Calculated properties

Compound; Space group; Method; Result
VFe2Pt; P4/mmm; DFT-r2SCAN; "states at Fermi level with spin-orbit coupling 0.63 per eV per atom; cohesive energy with spin-orbit coupling 5.06 eV/atom"
Mg₈Pt₂Si; Immm, no. 71; DFT-r2SCAN; "states at Fermi level with spin-orbit coupling 0.36 per eV per atom; cohesive energy with spin-orbit coupling 3.03 eV/atom"
Ba₂Pd₃CuSb₄; P4̄m2, no. 115; DFT-r2SCAN; states at Fermi level with spin-orbit coupling 0.48 per eV per atom
Y₄SiI₅; C2/m, no. 12; r²SCAN+rVV10; states at Fermi level with spin-orbit coupling 0.34 per eV per atom